DFT results

r2SCAN predicts that ZrTa2Fe3 (101) in P4/mmm, No. 123 (11.6 Å thick film) has an average distance from each atom to its closest neighbor of 2.596 Å, a slab thickness between the outermost nuclei of 10.69 Å and a shortest interatomic distance d_min of 2.477 Å. r2SCAN predicts that Ta3Mo8 (100) in C2/m, No. 12 (11.3 Å thick film) has an average distance from each atom to its closest neighbor of 2.596 Å, a slab thickness between the outermost nuclei of 10.54 Å and a shortest interatomic distance d_min of 2.401 Å. HSE06 predicts that the (010) surface of Sr2HfTe4 in Pbam (19.7 Å film) has an average distance from each atom to its closest neighbor of 2.984 Å, a slab thickness between the outermost nuclei of 18.82 Å and a shortest interatomic distance d_min of 2.805 Å. HSE06 gives the (010) surface of Cu2SiS2Se in Imm2 (5.5 Å film) an average distance from each atom to its closest neighbor of 2.180 Å, a slab thickness between the outermost nuclei of 3.712 Å and a shortest interatomic distance d_min of 2.081 Å. PBEsol gives the (100) surface of CrCo3 in I4/mmm (3.5 Å film) an average distance from each atom to its closest neighbor of 2.365 Å, a slab thickness between the outermost nuclei of 2.567 Å and a shortest interatomic distance d_min of 2.306 Å. r2SCAN+rVV10 gives a 2D form of CdI2-type cobalt dibromide (thickness 1 layer) an average distance from each atom to its closest neighbor of 2.579 Å, a separation of the outermost nuclei along the surface normal of 2.857 Å and an a-axis lattice constant of 3.719 Å. r2SCAN predicts that PtCu2 (10-10) in P-3m1, No. 164 (9.2 Å thick film) has an average distance from each atom to its closest neighbor of 2.518 Å, a slab thickness between the outermost nuclei of 8.457 Å and a shortest interatomic distance d_min of 2.443 Å. PBEsol predicts that a (100) film of HgZnSe2 (about 11 Å thick ({10-10} on the underlying hexagonal axes), with S for the outermost Se) has an average distance from each atom to its closest neighbor of 2.396 Å, a separation of the outermost nuclei along the surface normal of 8.464 Å and a first-neighbor distance from a substitutional site to the film's host atoms of 2.216 Å. PBEsol predicts that a (100) slab of SrCa2Zn2 (ca. 9 Å thick, in the ordered crystal's own setting, outermost Ca sites occupied by Mg) has an average distance from each atom to its closest neighbor of 2.829 Å, a separation of the outermost nuclei along the surface normal of 7.129 Å and a first-neighbor distance from a substitutional site to the film's host atoms of 2.738 Å. HSE06 predicts that the (100) surface of Cs2SnBr4I2 in I4/mmm (4.0 Å film) has an average distance from each atom to its closest neighbor of 2.918 Å, a slab thickness between the outermost nuclei of 3.710 Å and a shortest interatomic distance d_min of 2.642 Å. r2SCAN+rVV10 gives a 2D form of MoTlOCl4 in C2, No. 5 (thickness 1 layer) an average distance from each atom to its closest neighbor of 2.295 Å, a separation of the outermost nuclei along the surface normal of 3.301 Å, an a-axis lattice constant of 4.006 Å and a lattice parameter b of 7.278 Å. r2SCAN predicts that the (100) surface of ScRu4Sn3 in I4/mmm (4.5 Å film) has an average distance from each atom to its closest neighbor of 2.676 Å, a slab thickness between the outermost nuclei of 2.642 Å and a shortest interatomic distance d_min of 2.671 Å. PBEsol predicts that a (10-10) slab of Cu5Al (film thickness ca. 8 Å, Miller–Bravais indices {11-20} in the hexagonal parent, Co substitution at the outermost Cu positions) has an average distance from each atom to its closest neighbor of 2.386 Å, a separation of the outermost nuclei along the surface normal of 6.084 Å and a first-neighbor distance from a substitutional site to the film's host atoms of 2.354 Å. HSE06 predicts that NaLiZnO2 (100) in C2/m, No. 12 (5.3 Å thick film) has an average distance from each atom to its closest neighbor of 1.970 Å, a slab thickness between the outermost nuclei of 3.851 Å and a shortest interatomic distance d_min of 1.903 Å. PBEsol predicts that a (10-11) slab of AlP3 (approximately 10 Å thick, with Ge on the outermost Al sites) has an average distance from each atom to its closest neighbor of 2.286 Å, a separation of the outermost nuclei along the surface normal of 7.644 Å and a first-neighbor distance from a substitutional site to the film's host atoms of 2.438 Å. r2SCAN+D3(BJ) predicts that a 2D form of SbSe2 in P-3m1, No. 164 (2-layer) has an average distance from each atom to its closest neighbor of 2.769 Å, a separation of the outermost nuclei along the surface normal of 9.553 Å and an average spacing between neighboring layers of 6.233 Å.